Computed values

According to DD-r2SCAN, nitrogen on the oxygen site in monoclinic ZrO2 (O sublattice position coordinated by 3 Zr atoms, mean separation 2.09 Å, total spin magnetization 0 μB (charge state +5), 1 μB (charge state +4)) (remark: it has rearranged away from the named sites; the host also self-traps holes; such values missed their lab check) has a vertical optical transition energy for hole ionization at q = +5 of 2.51 eV. At the DFT-HSE06 level, sulfur on the oxygen site complexed with an interstitial hydrogen atom in monoclinic HfO2 in P2_1/c (O sublattice position coordinated by 3 Hf atoms, mean separation 2.08 Å, total spin magnetization 0 μB (charge state +3), 1 μB (charge state +2)) (remark: it has rearranged away from the named sites; one charge is never the lowest (negative U); the host also self-traps holes; such energies were too low in their lab check) shows a vertical optical transition energy for hole ionization at q = +3 of 4.62 eV.